Calculated properties

According to optB88-vdW//rev-vdW-DF2, the reaction HCOOH* → HCO* + OH* on Ru(0001) precovered with 2.9 CH2CHCH2 per nm² (1.02 nm² cell) (remark: the same calculation in rev-vdW-DF2 missed its lab check on clean surfaces' barriers; an adsorbed state may be short-lived) has an ETS − E(separately adsorbed products) of 0.55 eV. According to RPBE//rev-vdW-DF2, the elementary step BH3(ad) → BH2(ad) + H(ad) on acac-modified Rh(211) (ligand density 1.7 nm⁻²) (1.78 nm² cell, acac: acetylacetonate) (remark: an adsorbed state may be short-lived) has an ETS − E(separately adsorbed products) of 0.53 eV. At the r2SCAN+rVV10//rev-vdW-DF2 level, the decomposition of Si3H8* to SiH3SiH2SiH2* + H* over Ni/Si-terminated NiSi(111) in the presence of coadsorbed PF3 (2.6 nm⁻²) (simulation cell of 1.16 nm² in the surface plane) (remark: the same calculation in rev-vdW-DF2 missed its lab check on clean surfaces' barriers) shows an ETS − E(separately adsorbed products) of 1.65 eV and a ΔEa,app (covered − clean), with gas-phase reference states of 0.46 eV. According to optB88-vdW//rev-vdW-DF2, CH4* ⟶ CH3* + H* on a 7.4 nm⁻² CH3-precovered, Si-terminated Mo3Si(110) surface (simulation cell of 1.35 nm² in the surface plane) (remark: the same calculation in rev-vdW-DF2 missed its lab check on clean surfaces' barriers; the layer rearranges into a lower form than its reference; the layer has a lower arrangement that the search missed; the barrier may be too high, as the path starts above the reactants' lowest state; the layer rearranges into a higher form than its reference, and a lower one may exist) has an ETS − E(separately adsorbed products) of 0.51 eV.